With PBEsol, we obtain for AgCd₄O₄ (I4/m) a calculated band-gap energy of 0.00 eV.
Calculations on La₃Ag₃Bi₄ (I4̄3d) with HSE06 yield a formation enthalpy of -0.78 eV/atom.
With r2SCAN, we obtain for L12 CoPt₃ a compression modulus of 243 GPa.
With HSE06, we obtain for Ca7Ti6Nb2O24 (R32) a calculated band-gap energy of 3.82 eV.
With optB86b-vdW, we obtain for (NH₄)₂Pb₂BiTe₃F₃ (R3m) a volume per atom of 17.6 Å3/atom.
Calculations on RuVO4 (I41md) with r2SCAN yield a formation enthalpy of -1.90 eV/atom.
Calculations on Sc₃AsSe₃ (Pm3̄m) with r2SCAN yield a volumetric mass density of 4.68 g/cm^3, an energy relative to competing phases of 109 meV/atom and an atomization energy per atom of 4.97 eV/atom.
Calculations on cinnabar HgTe (P3₁21) (temperature: 300, bands: hse06, carriers: electrons, doping: 19) with AMSET without the carriers' screening of phonons (r2SCAN's bands fitted to HSE06's, with spin-orbit coupling) yield an n-type Seebeck coefficient S (10¹⁹ cm⁻³, 300 K, AMSET) of -184 μV K⁻¹, an AMSET-calculated power factor (PF) at 300 K, maximised over electron concentration of 16.6 μW/(cm K²), a (S²σ)_max along the best-performing axis (n-type, T = 300 K, AMSET) of 29.3 μW/(cm K²), a thermoelectric power factor (PF) anisotropy ratio, best/worst axis, with electron doping optimised for the best axis (AMSET, T = 300 K) of 2.6 and a peak n-type ZT at 300 K with an assumed lattice thermal conductivity of 0.23.
Calculations on CsGaBr4 (Pna21) (temperature: 300) with Boltzmann equation in PET-MAD, on a structure that the potential relaxed and DFT didn't yield a MLIP-BTE average phonon linewidth normalized by frequency at 300 K of 32.27 %.
With HSE06, we obtain for Cs₂BrCl₅ (P2₁/m) a calculated smallest direct gap of 3.81 eV and a calculated energy gap including spin-orbit interaction of 3.71 eV.
Calculations on MgNiF₆ (R3̄) with r2SCAN yield a compression modulus of 45 GPa.
Calculations on the (111) surface of Ba8Au4AsP3 (Pm-3m) with r2SCAN+rVV10 (remark: may be polar) yield an E_surf of 0.75 J/m2.